We ran r²SCAN on BaCaPt2Sn2 [P-3m1] and found that its size of the Ca NMR quadrupolar coupling C_Q is 1.38 MHz, its maximum calcium nuclear quadrupole resonance (NQR) frequency is 0.295 MHz, its main component V_zz of the EFG tensor at Sn is 20.8 ×10²¹ V/m² and its η_Q(Sn) is 0.00. When Tl3La3ZrS8 [R-3m] is calculated with r²SCAN+rVV10, the conduction-band effective mass parallel to the ab plane is 0.63 m_0 and the electron m* (∥ c) is 6.3 m_0. We ran r²SCAN on Ga6Pt4Ca [P-6m2] and found that its mean Bader charge on calcium atoms is 1.45 e, its mean Bader charge on platinum atoms is -1.27 e and its mean Bader charge on gallium atoms is 0.61 e. We ran r²SCAN on YInGa2 [P4/mmm] and found that its yttrium 4d occupation number per atom is 2.4, its DOS-weighted average of E − E_F over occupied Y 4d states is -2.49 eV, its indium 5s occupation number per atom is 1.0, its DOS-weighted average of E − E_F over occupied In 5s states is -5.67 eV, its indium 5p occupation number per atom is 1.9 and its DOS-weighted average of E − E_F over occupied In 5p states is -3.51 eV. When barium monoselenide [R3m] is calculated with r²SCAN+rVV10, the mean Bader charge on barium atoms is 1.43 e and the mean Bader charge on selenium atoms is -1.43 e. We ran r²SCAN on MgIrPdAl [F-43m] and found that its N(E_F) is 0.33 per eV per atom. When CuTlK2Br5 [Cmc21] is calculated with r²SCAN+U+rVV10, the E_hull is 38 meV atom⁻¹, the mass per unit volume is 4.58 g/cc and the formation enthalpy with spin-orbit coupling is -1.192 eV atom⁻¹. When C18H16Br2N4 [P21/c] is calculated with HSE06, the calculated minimum vertical gap between the valence and conduction bands is 2.81 eV and the calculated energy gap including spin-orbit interaction is 2.53 eV. When Zn16AuLa2 [R3m] is calculated with r²SCAN, the resistivity–mean free path product along the worst axis is 25.8 ×10⁻¹⁶ Ω m². When Al4Nb2Ca [I4/mmm] is calculated with r²SCAN, the E_form is -0.3 eV atom⁻¹. When RbO8F6 [P-1] is calculated with r²SCAN+rVV10, the total magnetic moment per atom is 0.0 μB/atom. We ran r²SCAN on RhPdZn2 [P4/mmm] and found that its mean Bader atomic volume of rhodium is 16.6 Å³, its mean Bader atomic volume of palladium is 16.1 Å³ and its mean Bader atomic volume of zinc is 10.7 Å³.